Relaxed structures from a DFT study of N on O's site near the interface of SiO2 on the polar faces of GaN

They can include metastable forms and reference structures, such as a clean host or a free molecule. Learned potentials proposed many of the starting structures, and made any amorphous part.

A periodic cell (Ga158H12N151O145Si66, net moment 1 μB), relaxed in HSE06:
532
Lattice="11.0371 11.4701 0 -11.9201 11.4701 0 0.483 -0.349 25.1699" pbc="T T T"
N -9.173 8.857 0.444
N -3.009 7.209 0.496
N -3.454 18.693 0.508
N -6.882 11.125 0.609
N -2.083 4.202 0.717
N 0.148 6.5 0.739
N -6.065 8.019 0.682
N 4.627 11.106 0.677
N -2.516 15.646 0.677
N 5.811 16.356 0.749
N 2.789 17.204 0.719
N -0.311 17.945 0.723
N 3.243 5.729 0.807
N 5.437 8.037 0.752
N -0.732 9.551 0.828
N 1.502 11.824 0.808
N 0.598 14.908 0.816
N -5.657 16.371 0.766
N -1.204 21.042 0.84
N -1.159 1.21 0.927
N 1.029 3.48 0.881
N -3.754 10.352 0.854
N 7.737 10.372 0.887
N -10.028 11.938 0.869
N -1.55 12.634 0.861
N -4.696 13.4 0.89
N 6.77 13.414 0.927
N -7.784 14.185 0.977
N 3.678 14.167 0.982
N 2.382 8.775 1.123
Ga -7.399 9.357 1.217
Ga -3.46 5.445 1.269
Ga -1.214 7.731 1.273
Ga -4.274 8.544 1.317
Ga -10.444 10.095 1.33
Ga -0.774 16.191 1.346
Ga -3.88 16.905 1.253
Ga 1.448 18.536 1.268
Ga -1.655 19.208 1.255
Ga -0.342 4.753 1.375
Ga 5.021 6.22 1.419
Ga 1.884 6.963 1.448
Ga 7.227 8.558 1.357
Ga 4.179 9.364 1.404
Ga 1.024 10.067 1.43
Ga -5.155 11.59 1.383
Ga 6.343 11.605 1.43
Ga 3.297 12.327 1.395
Ga -8.195 12.356 1.365
Ga 0.191 13.118 1.44
Ga -2.895 13.884 1.398
Ga 2.342 15.458 1.432
Ga 4.562 17.681 1.368
Ga 0.571 1.718 1.518
Ga -2.49 2.454 1.459
Ga 2.793 3.979 1.465
Ga -2.005 10.877 1.471
Ga 9.473 10.906 1.514
Ga -6.013 14.664 1.525
Ga 5.442 14.663 1.533
N -7.38 9.321 3.218
N -3.841 16.965 3.25
N 1.466 18.52 3.248
N -1.655 19.246 3.245
N -0.325 4.728 3.337
N -3.414 5.5 3.26
N -6.486 6.261 3.309
N -1.22 7.773 3.264
N -4.283 8.536 3.273
N 7.212 8.539 3.31
N -10.448 10.073 3.289
N -5.161 11.593 3.341
N -8.234 12.36 3.342
N -0.756 16.186 3.303
N 0.591 1.683 3.436
N -2.517 2.447 3.408
N 2.785 3.968 3.399
N 5.004 6.261 3.359
N 1.896 7.004 3.398
N 4.144 9.327 3.369
N 1.016 10.073 3.375
N -2.05 10.841 3.4
N 9.433 10.853 3.435
N 6.328 11.602 3.386
N 3.247 12.354 3.366
N 0.171 13.135 3.376
N -2.943 13.898 3.358
N -6.033 14.661 3.44
N 5.433 14.667 3.447
N 2.336 15.449 3.364
Ga -2.971 7.264 3.943
Ga -6.059 8.053 3.919
Ga -9.122 8.818 3.931
Ga -2.529 15.702 3.945
Ga 2.781 17.243 3.942
Ga -0.31 17.988 3.895
Ga -3.393 18.727 3.945
Ga -1.18 1.177 4.04
Ga 1.011 3.478 4.014
Ga -2.097 4.248 3.975
Ga -5.158 5.004 3.981
Ga 3.245 5.746 4.012
Ga 0.106 6.513 3.969
Ga 5.453 8.04 3.994
Ga 2.364 8.808 3.986
Ga -0.746 9.537 3.982
Ga -3.835 10.317 3.959
Ga 7.654 10.32 3.994
Ga -6.926 11.079 3.96
Ga 4.57 11.1 4.028
Ga -10.001 11.85 3.973
Ga 1.48 11.851 4.003
Ga -1.607 12.635 3.999
Ga -4.706 13.37 3.998
Ga 6.761 13.384 4.027
Ga -7.816 14.143 4.013
Ga 3.65 14.154 4.01
Ga 0.569 14.932 3.977
Ga -5.581 16.464 3.989
Ga -1.167 21.011 3.953
N 1.004 3.464 5.945
N -2.102 4.248 5.925
N -5.169 5.005 5.928
N 3.246 5.753 5.946
N 0.121 6.518 5.927
N -2.972 7.277 5.905
N -6.049 8.05 5.891
N -9.122 8.827 5.892
N 2.359 8.825 5.942
N -0.734 9.552 5.927
N -3.837 10.322 5.917
N 7.646 10.322 5.947
N -6.926 11.086 5.923
N -10.019 11.85 5.926
N 1.459 11.854 5.946
N -4.732 13.382 5.936
N 0.561 14.926 5.912
N -2.539 15.709 5.899
N -5.601 16.467 5.936
N 2.792 17.233 5.888
N -0.307 17.988 5.869
N -3.402 18.741 5.908
N -1.164 21.024 5.905
N 5.445 8.041 5.95
N 4.557 11.098 5.975
N -1.622 12.63 5.951
N 9.852 12.635 5.984
N 6.741 13.391 5.961
N -7.83 14.158 5.963
N 3.641 14.165 5.958
Ga 1.913 7.031 6.53
Ga -2.064 10.823 6.546
Ga -2.969 13.918 6.526
Ga 8.506 13.926 6.547
Ga 2.31 15.466 6.546
Ga -0.765 16.197 6.518
Ga 1.469 18.507 6.499
Ga -1.638 19.256 6.537
Ga 0.603 1.672 6.575
Ga 2.759 3.983 6.577
Ga -0.328 4.725 6.556
Ga -3.423 5.51 6.596
Ga 5.003 6.26 6.603
Ga -1.214 7.789 6.562
Ga -4.289 8.548 6.566
Ga 7.208 8.544 6.592
Ga -7.361 9.309 6.57
Ga 4.124 9.309 6.601
Ga 1.017 10.079 6.592
Ga 9.427 10.819 6.553
Ga -5.157 11.597 6.559
Ga 6.33 11.603 6.588
Ga -8.261 12.359 6.557
Ga 3.214 12.369 6.575
Ga 0.155 13.144 6.57
Ga -6.048 14.681 6.556
Ga 5.421 14.692 6.557
Ga -3.852 16.972 6.592
Ga 4.545 17.743 6.566
Ga 0.581 21.549 6.576
N 1.487 18.514 8.427
N 0.612 1.666 8.531
N 2.719 4.004 8.513
N -0.336 4.71 8.495
N 1.931 7.04 8.455
N -1.218 7.795 8.508
N -4.282 8.556 8.531
N -7.35 9.311 8.544
N -2.047 10.812 8.494
N 9.443 10.809 8.501
N -5.153 11.605 8.515
N 6.331 11.608 8.539
N -8.275 12.367 8.506
N 3.201 12.372 8.519
N 0.164 13.139 8.524
N -2.995 13.92 8.455
N 8.485 13.926 8.472
N -6.071 14.695 8.504
N 5.404 14.701 8.502
N 2.273 15.483 8.485
N -0.778 16.183 8.463
N 4.547 17.742 8.528
N -1.652 19.265 8.49
N -3.446 5.509 8.559
N 4.997 6.266 8.559
N 7.207 8.553 8.551
N 4.133 9.312 8.572
N 1.015 10.09 8.565
N -3.883 16.974 8.556
N 0.578 21.559 8.551
Ga 0.159 6.518 9.013
Ga -1.652 12.642 9.013
Ga 9.831 12.642 9.017
Ga -0.281 17.986 8.995
Ga -2.106 4.222 9.138
Ga -6.93 11.129 9.115
Ga 4.55 11.134 9.127
Ga -4.752 13.413 9.122
Ga 6.726 13.422 9.128
Ga -7.865 14.192 9.062
Ga 3.606 14.203 9.05
Ga -2.544 15.685 9.123
Ga 1.893 20.263 9.138
Ga 0.978 3.455 9.2
Ga 3.218 5.767 9.188
Ga -2.971 7.284 9.202
Ga -6.017 8.023 9.2
Ga 5.469 8.022 9.217
Ga 2.336 8.792 9.151
Ga -0.736 9.544 9.209
Ga -3.806 10.339 9.163
Ga 7.683 10.339 9.17
Ga -10.01 11.862 9.229
Ga 1.464 11.865 9.228
Ga 0.534 14.931 9.179
Ga -5.65 16.449 9.248
Ga 5.822 16.458 9.236
Ga 2.773 17.242 9.168
Ga -3.4 18.747 9.199
Ga -1.167 21.01 9.207
N 0.22 6.524 10.877
N -1.69 12.655 10.889
N 9.792 12.657 10.892
N -7.934 14.227 10.942
N 3.536 14.237 10.928
N -0.223 17.989 10.861
N -2.126 4.212 11.076
N 3.226 5.766 11.108
N 2.376 8.802 11.098
N -3.742 10.369 11.11
N 7.745 10.37 11.113
N -6.948 11.149 11.093
N 4.531 11.158 11.105
N -4.797 13.425 11.069
N 6.68 13.434 11.071
N -2.566 15.674 11.061
N 2.781 17.238 11.091
N 1.93 20.272 11.088
N 0.893 3.431 11.221
N -2.976 7.275 11.175
N -5.999 8.051 11.22
N 5.485 8.055 11.231
N -0.698 9.489 11.238
N 0.451 14.903 11.199
N 5.769 16.434 11.246
N -3.409 18.736 11.173
N -1.13 20.956 11.246
N -9.992 11.876 11.285
N 1.482 11.88 11.284
N -5.708 16.426 11.263
Ga -7.351 9.342 11.46
Ga 4.13 9.347 11.471
Ga -0.379 4.849 11.613
Ga -0.821 16.315 11.598
Ga 0.433 1.574 11.705
Ga -1.136 7.601 11.668
Ga -1.947 10.909 11.675
Ga 9.54 10.911 11.673
Ga -5.127 11.63 11.687
Ga 6.358 11.636 11.679
Ga -8.174 12.516 11.727
Ga 3.301 12.527 11.714
Ga -0.011 13.049 11.686
Ga -3.003 13.884 11.657
Ga 8.477 13.888 11.657
Ga -6.203 14.586 11.716
Ga 5.271 14.6 11.699
Ga -1.573 19.066 11.665
Ga 2.717 3.998 11.787
Ga -3.467 5.456 11.767
Ga 1.893 7.001 11.788
Ga 2.27 15.472 11.777
Ga -3.902 16.917 11.766
Ga 1.449 18.47 11.773
Ga -4.215 8.623 11.881
Ga 7.273 8.619 11.872
Ga 1.083 10.033 11.902
Ga 0.652 21.503 11.919
Ga 4.906 6.274 11.968
Ga 4.463 17.741 11.957
O -0.87 6.065 13.056
O -1.302 17.517 13.051
O -0.995 11.79 13.182
O 10.518 11.815 13.179
O -7.047 13.511 13.192
O 4.422 13.57 13.174
H 2.74 3.931 13.315
H 1.673 6.923 13.3
H 2.271 15.41 13.307
H 1.223 18.408 13.285
O -5.31 11.302 13.422
O 6.205 11.305 13.414
O -2.997 13.463 13.418
O 8.49 13.463 13.416
O -3.315 5.335 13.559
O 1.398 9.727 13.647
O -3.739 16.763 13.554
O 7.413 8.941 13.661
O -4.1 8.951 13.673
O -10.027 9.767 13.668
O 4.737 6.44 13.789
O 4.311 17.85 13.781
Si -1.895 5.602 14.242
Si -2.125 12.397 14.245
Si 9.374 12.406 14.239
Si -2.322 17.044 14.238
Si -4.443 10.365 14.39
Si 7.076 10.358 14.371
O -3.027 11.137 14.741
O 8.497 11.121 14.717
O 3.532 10.617 14.826
Si -6.987 13.888 14.793
Si 4.498 13.942 14.772
O -1.357 4.265 14.943
Si 2.329 9.507 14.922
O -5.905 15.114 14.864
O 5.591 15.151 14.865
O -1.772 15.718 14.95
O 2.69 19.546 14.918
O 3.061 8.07 14.986
Si -9.122 9.492 14.955
O -7.969 10.643 14.985
Si 3.873 6.682 15.131
Si 3.451 18.137 15.118
O 2.795 5.464 15.316
O -1.884 6.839 15.285
O -8.445 14.357 15.301
O 3.054 14.4 15.334
O 2.335 16.953 15.319
O -2.327 18.28 15.28
O -0.927 1.691 15.461
O -1.366 13.147 15.458
O 0.953 3.496 15.645
O 4.993 12.681 15.624
O -5.416 10.24 15.693
O 6.08 10.242 15.658
O -6.511 12.67 15.728
O 0.521 14.947 15.701
Si 4.716 11.101 15.834
Si -0.612 3.218 15.913
Si 2.466 3.997 15.904
Si -1.05 14.666 15.933
Si 2.023 15.493 15.939
O -4.146 5.867 16.032
Si -6.769 11.086 15.982
O -4.612 17.325 16.009
Si -5.192 15.797 16.151
Si 6.309 15.809 16.161
O 1.47 9.696 16.265
O 1.065 21.024 16.314
Si -2.994 6.962 16.44
Si -3.454 18.412 16.418
O -6.738 6.769 16.537
O 4.73 6.781 16.543
O 8.149 8.523 16.623
O -3.334 8.534 16.664
O -4.053 14.793 16.685
O 7.443 14.794 16.689
O -1.087 9.983 16.765
O -1.448 21.311 16.829
O 4.155 10.91 17.326
O -6.345 15.909 17.287
O 5.158 15.913 17.302
O -1.145 3.383 17.449
Si 0.366 9.613 17.412
O 2.597 4.05 17.491
Si 8.989 9.644 17.452
Si -2.529 9.705 17.458
O -7.255 10.834 17.502
O -1.613 14.817 17.462
O 2.149 15.592 17.524
Si 0.011 21.042 17.506
O 8.107 10.987 17.618
O -3.494 10.983 17.678
Si 5.2 5.919 17.853
O -2.41 6.477 17.866
Si 4.786 17.397 17.856
O -2.884 17.941 17.854
Si -2.672 3.224 18.025
O 0.28 8.097 18.025
Si -3.145 14.684 18.03
O 0.038 19.621 18.301
O 0.78 10.722 18.537
O -10.635 10.775 18.533
O -4.922 6.424 18.69
O 6.525 6.411 18.692
Si 4.409 11.405 18.832
O -3.405 13.302 18.802
O 8.149 13.298 18.784
Si 2.652 4.847 18.874
O 3.977 5.787 18.898
Si 7.547 11.809 18.91
Si 2.262 16.336 18.934
O 3.584 17.28 18.924
O 9.317 9.196 18.977
O -2.098 9.287 18.97
Si -7.102 11.325 19.035
Si -3.982 11.811 18.996
O 5.954 11.821 18.978
Si -3.856 17.437 19.049
O -3.148 4.364 19.083
O 1.34 5.784 19.059
Si -3.388 5.969 19.053
O -3.612 15.834 19.079
O -5.565 11.782 19.202
O 3.543 12.734 19.159
O 0.974 17.272 19.225
Si 0.839 7.302 19.329
O -8.003 12.655 19.277
Si 0.492 18.768 19.605
O 2.153 8.152 19.702
O 3.996 10.13 19.743
O 2.77 3.665 19.954
O -7.53 10.082 20.012
O 2.401 15.129 19.98
Si -10.806 11.318 20.056
Si 0.717 11.295 20.059
O 1.559 1.388 20.267
Si -2.077 10.148 20.347
Si 9.346 10.103 20.324
O -3.358 11.121 20.327
O 8.065 11.08 20.268
O 1.222 12.82 20.254
Si -8.895 13.578 20.279
Si 2.677 13.568 20.252
O 1.766 19.522 20.252
O -2.919 6.625 20.441
O -3.386 18.089 20.437
O -0.299 7.213 20.51
Si 2.843 9.34 20.536
O -0.805 11.122 20.549
O 10.612 11.094 20.466
O -0.757 18.618 20.649
Si -8.677 9.388 20.94
O 1.69 10.388 20.976
O -9.881 10.459 21.058
Si -1.739 7.394 21.24
Si -2.229 18.839 21.283
O -2.07 8.967 21.433
O -2.537 20.424 21.444
O 3.535 13.616 21.617
O -8.08 13.664 21.669
O 3.392 8.622 21.85
O -6.531 11.604 22.341
O 4.943 11.504 22.353
O -8.267 8.958 22.459
O -1.824 6.801 22.775
Si 4.411 12.945 22.783
Si -7.159 12.998 22.797
O -2.359 18.239 22.805
Si 2.767 8.335 23.301
O 1.325 7.617 23.383
O -5.797 8.977 23.415
O 5.751 9.004 23.422
O 5.003 4.893 23.54
O 5.614 13.741 23.537
O 4.493 15.969 23.499
O -0.886 16.13 23.514
O 0.69 19.117 23.521
O -1.666 2.286 23.616
O -0.421 4.677 23.57
O -4.524 6.561 23.638
O 0.784 11.973 23.558
O -1.888 13.683 23.586
O -6.053 13.893 23.564
O -3.559 15.756 23.617
O 1.894 16.5 23.576
O -3.095 4.473 23.665
O 2.341 4.958 23.673
O 6.925 6.635 23.719
O 1.121 1.194 23.761
O -3.228 8.616 23.841
O -1.598 10.581 23.83
Ga -5.898 10.723 23.772
Ga 5.597 10.726 23.835
O -4.147 11.224 23.832
O 3.821 18.395 23.809
Si 1.849 20.175 23.79
Ga 0.823 5.932 23.937
Si -2.958 7.033 23.914
O 8.322 8.695 23.852
O 2.582 9.869 23.948
O -9.851 10.195 23.902
O 9.901 10.693 23.854
O 7.339 11.274 23.888
O 3.289 12.516 23.947
Ga 0.335 17.372 23.931
N 3.951 7.25 24.007
O -8.233 12.478 23.956
Si -2.089 15.211 24.018
Ga 6.173 15.493 23.96
Ga -5.346 15.588 23.975
Si -3.436 18.586 23.955
Ga -0.626 0.929 24.121
Si -1.664 3.816 24.064
Si -5.748 7.571 24.081
Ga -0.936 12.243 24.053
Si 3.343 16.86 24.092
Si 3.72 5.542 24.187
Si 5.648 7.629 24.153
Si 2.119 11.424 24.208
Si -3.063 10.146 24.254
Si 8.443 10.214 24.291
Si -9.621 11.743 24.283
H 1.537 3.093 25.029
H -0.281 9.309 24.98
H -4.25 13.015 25.037
H 1.126 14.568 24.965
H -0.777 20.821 24.996
H 7.227 13.01 25.073
H 4.227 13.813 25.136
H -7.21 13.864 25.131
